Calculated properties

DFT (r2SCAN) gives a trigonal Ca$_{2}$BaP$_{2}$(10$\bar{1}$1) slab (P$\bar{3}$m1) (t$_{film}$ = 7.2 Å) an electron affinity of 1.39 eV. hybrid DFT (HSE06) gives B substituting for Si in AgCuZnSiTe4 (I-4) (1 in 4) (remark: doubtful: it includes the strain energy of another functional's geometry) a substitution energy of 1.64 eV. DFT (PBEsol) predicts that an Al dopant on a Ge site in orthorhombic GaFeGe (Fddd) (1 in every 12 substituted) has a density of states within about 0.4 eV of the Fermi level of 0.507 states/eV per atom, a spin polarisation near the Fermi level of -22.69 %, a net spin moment of the cell of 12.07 μB and a largest spin moment on one atom of 1.159 μB. DFT-LDA predicts that a Na dopant on an In site in rock-salt InSe (Fm$\bar{3}$m) (1 in every 16 substituted) (remark: doubtful: it includes the strain energy of another functional's geometry) has a substitution energy of -1.40 eV. DFT (PBEsol) gives In substituting for Ag (next to 2 Ag and 11 Co) in Co5NiAg2 (Cm) (1 in 6) a lattice constant a of 9.103 Å, a lattice constant b of 2.595 Å, a lattice constant c of 8.773 Å, a mean distance from the doped site to its 13 nearest neighbours of 2.696 Å and a change in volume per atom of 0.721 %. DFT (r2SCAN) gives the neutral Li interstitial in cubic Ca$_{6}$GeO$_{8}$ (Fm$\bar{3}$m) (30-atom simulation cell) a net spin moment of the cell of 1 μB and a largest spin moment on one atom of 0.182 μB. hybrid DFT (HSE06) gives tetragonal Al$_{5}$Co$_{2}$Ta (I4/mmm) a density of states within about 0.2 eV of the Fermi level of 0.097 states/eV per atom. hybrid DFT (HSE06) predicts that tetragonal Pd$_{3}$RhSc$_{4}$ (P4/mmm) has a calculated band gap of 0.00 eV.